{"formula": "amorphous In-Ga-Zn oxide (In:Ga:Zn = 1:3:6)", "case": "O atom (bonded to 4 Zn; 2.98 Å from the defect) at an O vacancy (charge +2; the missing O was bonded to 2 Ga and 2 Zn; nearest metals Zn at 2.1 Å, Ga at 2.5 Å, Zn at 2.5 Å, Ga at 3.3 Å and Ga at 3.3 Å)", "xc": "HSE06 on r²SCAN geometries", "remark": "such values missed their lab check; a learned potential made the glass; includes a lasting rearrangement of the glass", "¹⁷O NMR quadrupolar coupling parameter C_Q [MHz]": -2.39}
{"formula": "amorphous In-Zn oxide (In:Zn = 1:1)", "case": "O atom (bonded to 1 In and 3 Zn at 1.92 to 2.14 Å), defect-free, quenched sample 7", "xc": "r2SCAN", "remark": "such values missed their lab check; a learned potential made the glass", "¹⁷O NMR quadrupolar coupling parameter C_Q [MHz]": 2.28, "EFG asymmetry parameter η": 0.27}
{"formula": "amorphous Ga-Zn mixed oxide with a molar Ga-to-Zn ratio of 1:1", "case": "O atom (neighbours Ga at 1.87 Å (which has 3 O), Zn at 1.91 Å (4 O), Zn at 1.96 Å (4 O); 2.74 Å from the defect) at an O vacancy holding one H (charge -1; as H on metal; the missing O was bonded to 2 Ga and 1 Zn; nearest metals Zn at 1.7 Å, Ga at 1.7 Å, Ga at 2.1 Å, Zn at 3.4 Å and Ga at 3.5 Å)", "xc": "LAK on r²SCAN geometries", "remark": "such values missed their lab check; a learned potential made the glass; metals trap two of the electrons", "¹⁷O NMR quadrupolar coupling parameter C_Q [MHz]": 4.60, "EFG asymmetry parameter η": 0.38}
{"formula": "amorphous In-Ga-Zn-O (In:Ga:Zn = 2:1:3)", "case": "O atom (bonded to 1 Ga and 2 Zn; 3.88 Å from the defect) at an O vacancy holding two H (charge +2; as one H on metal and a hydroxyl; the missing O was bonded to 3 In and 1 Zn; nearest metals In at 2.1 Å, In at 2.1 Å, Zn at 2.5 Å, In at 2.6 Å and Zn at 3.2 Å)", "xc": "LAK on r²SCAN geometries", "remark": "such values missed their lab check; a learned potential made the glass", "¹⁷O NMR quadrupolar coupling parameter C_Q [MHz]": 3.88}